CH<sub>3</sub>NH<sub>2</sub>* → CH<sub>3</sub>NH* + H* on Al/Sc-terminated Al<sub>3</sub>Sc(111) by RPBE//rev-vdW-DF2 (remark: not checked against measurements) -> ΔE of reaction with adsorbates at infinite separation -0.08 eV
RuAl(110) with 6.0 Cl per square nanometre adsorbed on its terrace, etch step *AlCl + *Cl → AlCl2(g) (the Al is an adatom, and takes Cl from the terrace), cell area 1.00 nm² by RPBE//r2SCAN+rVV10 (remark: not checked against measurements; its electronic state is in doubt; r2SCAN+rVV10's magnetism here may be an artefact) -> energy of reaction to the adsorbed products, desorption energy not included -0.02 eV